With r2SCAN+rVV10, we obtain for In7TaSe20 in P1 a magnetic moment of 0.00 μ_B/atom.

With DFT (r2SCAN), we obtain for Lu2Ag2Sn in P4/mbm a magnetic moment of 0.00 μ_B/atom.